{"formula": "Bi2BrClS2", "sg": "Pmm2", "xc": "r2SCAN+rVV10", "formation energy from the elements [eV/atom]": -0.68}
{"formula": "BaCa3Ni", "sg": "Pmn21", "xc": "r2SCAN+rVV10", "formation energy from the elements [eV/atom]": 0.01}
{"formula": "Au2BaCaSn2", "sg": "P-3m1", "xc": "r²SCAN", "formation energy from the elements [eV/atom]": -0.80}
{"formula": "IrLi2O6Pa", "sg": "R-3", "xc": "r²SCAN", "formation energy from the elements [eV/atom]": -2.28}
{"formula": "Bi8O21Ti4", "sg": "C2", "xc": "r²SCAN", "formation energy from the elements [eV/atom]": -2.02}
{"formula": "Pb4I7Br", "sg": "P3m1", "xc": "r2SCAN+rVV10", "formation energy from the elements [eV/atom]": -0.77}
{"formula": "Ce2S5Zr", "sg": "Pnma", "xc": "r²SCAN", "formation energy from the elements [eV/atom]": -2.23}
{"formula": "Br6Cs2RhTl", "sg": "Fm-3m", "xc": "r2SCAN+rVV10", "formation energy from the elements [eV/atom]": -1.26}
{"formula": "Zn2GeSe4", "sg": "I-4", "xc": "r²SCAN", "formation energy from the elements [eV/atom]": -0.61}
{"formula": "C22H16Cl2CuN8O8", "sg": "P-1", "xc": "r2SCAN+rVV10", "formation energy from the elements [eV/atom]": -0.01}
{"formula": "Ge3Ir4La2Rh", "sg": "P-4m2", "xc": "r²SCAN", "formation energy from the elements [eV/atom]": -0.76}
{"formula": "Cu6GaAl", "sg": "P-6m2", "xc": "r²SCAN", "formation energy from the elements [eV/atom]": -0.15}
{"formula": "C22H15Cl2O6P", "sg": "P1", "xc": "r2SCAN+rVV10", "formation energy from the elements [eV/atom]": -0.28}
{"formula": "Pd8BiSe2", "sg": "P-1", "xc": "r²SCAN", "formation energy from the elements [eV/atom]": -0.20}
{"formula": "LaN3W", "sg": "Amm2", "xc": "r²SCAN", "formation energy from the elements [eV/atom]": -1.21}
{"formula": "InMg4Pd", "sg": "I4/mcm", "xc": "r²SCAN", "formation energy from the elements [eV/atom]": -0.29}